Simulation summary

When nickel at the ruthenium position (13-fold site) in niobium ruthenium silicide NbRu3Si2 in No. 123 (1 of 12 replaced) is calculated with DFT-r2SCAN, the density of electronic states g(E) within roughly 0.4 eV on either side of the Fermi level is 0.449 states/eV per atom.

When In substituting for Zn (14-fold site) in Ir4Zn3Si in I4/mmm (1 in 12) is calculated with SOGGA, the density of electronic states g(E) within roughly 0.4 eV on either side of the Fermi level is 0.286 states/eV per atom.

When oxygen at the nitrogen position (next to 4 Hf and 2 W) in hafnium tungsten nitride HfW3N2 in No. 99 (1 of 8 replaced) is calculated with vdW-DF, the density of electronic states g(E) within roughly 0.4 eV on either side of the Fermi level is 0.331 states/eV per atom.

When iodine at the sulfur position (site 2 of 2) in Y4CSeS2 in No. 10 (1 of 8 replaced) is calculated with r²SCAN+SOC, the density of electronic states g(E) within roughly 0.4 eV on either side of the Fermi level is 0.290 states/eV per atom.